Calculated properties

ZrAg4 in C2/m by EAM (force field) → shear modulus (VRH average) 20.95 GPa, polycrystalline Young's modulus (Hill) 58.54 GPa, polycrystalline Poisson's ratio ν (Hill average) 0.397, isotropic aggregate V_P 3.596 km s⁻¹, aggregate shear-wave velocity V_S 1.484 km s⁻¹, Debye temperature from elastic wave velocities 189.9 K
CrPdP in P-62m, (10-10) surface, 10.9 Å film by PBEsol+DMFT → calculated band gap 0.0 eV
Mg2MnO3 in C2/m, substitutional Li on the Mg site, 1 in every 8 substituted by r2SCAN → net magnetic moment of the simulation cell (spin only) 1 μ_B, maximum atom-resolved spin moment 4.313 μ_B
In2Ga2BAs5 in R3m, (11-20) surface, 6.0 Å thin film by r²SCAN+D3(BJ) → electron affinity 4.4 eV
CaLa2Pt2 in P4/mbm, (100) surface, 4.0 Å film by PBEsol → electronic density of states near the Fermi level (within about 0.2 eV) 1.182 states/eV per atom
HNiOCl in P63mc, (11-20) surface, 5.0 Å film by r²SCAN+rVV10 → specific surface energy 0.7 J/m^2
Fe2RhPd9 in P4/mmm, neutral Pd on the Rh site, pure-element reservoirs, 48-atom supercell by PBEsol → energy of formation -0.6 eV
BaSrPtSi in R3m by PET-MAD-S 1.6 (machine-learned potential) → atomic volume 35 Å^3/atom
Ga3AlBAs5 in Cm, (010) surface, 3.9 Å film by WC → calculated band gap 1.6 eV
Cs2TiBr5I in I4mm, (100) surface, 7.7 Å thin film by PET-MAD-S 1.6 (machine-learned potential) → specific surface energy 0.1 J/m^2
Rb2NaMnO4 in P21/m, (010) surface, 8.9 Å film by HSE06 → electron affinity 2.1 eV
SrV2O6 in C2/m, (110) surface, 10.0 Å film by r2SCAN (remark: doubtful: the cells may differ in a second way, such as a distortion that only some of them made, so their differences needn't come from the stated change) → VBM depth below vacuum 6.7 eV